First-principles data

## FeAs₂(010) with a Pt₃Ge₂(101) overlayer
r2SCAN+rVV10 results
minimum interfacial distance: 2.33 Å
interface dipole potential: -0.0749 eV

## LiNbO₂(0001) with a LaPd₃(111) overlayer
r2SCAN+rVV10 results
remark: this method failed a lab check: work of separation
work of separation (WoS): 1.59 J/m2

## P21/m TaSe3(10-1) on Im-3m W(110)
r2SCAN+rVV10 results
work of separation (WoS): 1.92 J/m2
minimum interfacial distance: 2.44 Å
contact potential: 0.197 eV

## MoSe₂(0001) with a La₄Ti₃O₁₂(0001) overlayer
r2SCAN+rVV10 results
work of separation (WoS): 0.494 J/m2
minimum interfacial distance: 3.24 Å
interface dipole potential: -0.200 eV

## R-3m BaGeF6(01-12) on R-3m LaSb5O12(10-14)
r2SCAN+rVV10 with HSE06 band edges results
Ev(BaGeF₆) - Ev(LaSb₅O₁₂): -3.58 eV
Ec(BaGeF₆) - Ec(LaSb₅O₁₂): 0.266 eV

## ZnₓCd₁₋ₓSe (x = 0.3125)/Hg₀.₄₃₇₅Zn₀.₂₅Cd₀.₁₂₅Mg₀.₁₈₇₅Se heterojunction, pseudomorphic on InP(001)
HSE06 + spin-orbit coupling results
Ec(Hg₀.₄₃₇₅Zn₀.₂₅Cd₀.₁₂₅Mg₀.₁₈₇₅Se) - Ec(Zn₀.₃₁₂₅Cd₀.₆₈₇₅Se): -0.359 eV
Ev(Zn₀.₃₁₂₅Cd₀.₆₈₇₅Se) - Ev(Hg₀.₄₃₇₅Zn₀.₂₅Cd₀.₁₂₅Mg₀.₁₈₇₅Se): -0.120 eV
theoretical band gap Eg of Zn₀.₃₁₂₅Cd₀.₆₈₇₅Se: 1.56 eV
theoretical band gap Eg of Hg₀.₄₃₇₅Zn₀.₂₅Cd₀.₁₂₅Mg₀.₁₈₇₅Se: 1.08 eV

## NbTe₂(20-1) with a Sn(100) overlayer
r2SCAN+rVV10 results
work of separation (WoS): 0.586 J/m2
minimum interfacial distance: 3.28 Å
contact potential: -0.933 eV

## Te(10-10) with a FePt(100) overlayer
r2SCAN+rVV10 results
minimum interfacial distance: 2.62 Å
interface dipole potential: 0.155 eV